DFT results

Task: estimate the r2SCAN meta-GGA result for Si-site Mg at the (011) twin boundary in the C54 phase of TiSi2 (most stable site, one solute atom per 1.13 nm², with a the shortest axis and c the longest).
Answer: nearest Si neighbor distance of the Mg solute 2.60 Å, nearest Ti neighbor distance of the Mg solute 2.69 Å, Bader charge on the Mg solute atom 1.52 e and Voronoi volume of the Mg solute 15.1 Å^3